Computed values

We ran RPBE on Ba2LaRuO6 (P-1) (at 5 GPa) (remark: doubtful: it includes the strain energy of another functional's geometry) and found that its enthalpy relative to the R-3 structure is 0.020 meV/atom.
We ran LDA on diamond-cubic germanium (No. 227) (at 2.5 GPa) and found that its enthalpy relative to the R-3 structure is -101.1 meV/atom.